DFT results

Task: estimate the PBEsol result for CaAs<sub>2</sub>S<sub>3</sub>O (Cm, #8).
Answer: wavenumber of the lowest-lying optical phonon at the Brillouin zone centre (negative if imaginary) -77.82 1/cm

Q: What does PBEsol give for Ti<sub>4</sub>GaN<sub>2</sub>S (P-6m2, #187)?
A: The heat of formation is -1.55 eV/atom.

Q: What does optB86b-vdW give for AgCo<sub>4</sub>Sn (F-43m, #216)?
A: The theoretical bandgap is 0.00 eV.

Q: What does PET-OMAD-S (machine-learned potential) give for Pb<sub>6</sub>Se<sub>3</sub>TeS<sub>2</sub> (C2/m, #12)?
A: The mean atomic volume is 28.4 Å³ per atom.

Q: What does r2SCAN+rVV10 give for CsKCd<sub>2</sub>SPo<sub>2</sub> (Cm, #8) (+3.6% biaxial strain in the (001) plane, other dimensions held)?
A: The theoretical bandgap is 1.35 eV.

Q: What does PBEsol give for ordered Ga<sub>0.25</sub>Al<sub>0.75</sub>N (R-3m, #166)?
A: The mean atomic volume is 8.6 Å³ per atom.

Task: estimate the r2SCAN result for Ta<sub>3</sub>Li<sub>2</sub> (I4/mmm, #139).
Answer: mean atomic volume 17.5 Å³ per atom

Task: estimate the HSE06 result for AgCuNi<sub>2</sub>O<sub>4</sub> (P-6m2, #187).
Answer: theoretical bandgap 0.00 eV

Q: What does HSE06 give for ordered K<sub>0.25</sub>Na<sub>0.75</sub>CN (Pm, #6)?
A: The theoretical bandgap is 7.19 eV.

Q: What does PBEsol give for ScZnAu<sub>4</sub> (Cmmm, #65) (remark: without LO-TO splitting)?
A: The highest Γ-point phonon frequency is 232 1/cm.

Q: What does PBEsol give for CoAuIn<sub>4</sub> (P4/mmm, #123)?
A: The density of states N(E) averaged over approximately E<sub>F</sub> ± 0.2 eV is 0.587 states/eV per atom, the Voigt–Reuss–Hill shear modulus is 32.23 GPa, the Young's modulus E in the Hill approximation is 86.22 GPa, the elastic constant C<sub>11</sub> is 127.4 GPa, the elastic constant C<sub>12</sub> is 69.60 GPa and the elastic constant C<sub>13</sub> is 69.00 GPa.

Q: What does PBEsol give for ordered LiIn<sub>0.5</sub>Al<sub>0.5</sub>SeS (C2, #5)?
A: The aggregate compressional wave velocity V<sub>P</sub> is 4.227 km/s, the polycrystalline transverse sound velocity is 2.210 km/s and the Debye characteristic temperature from elastic data is 260.6 K.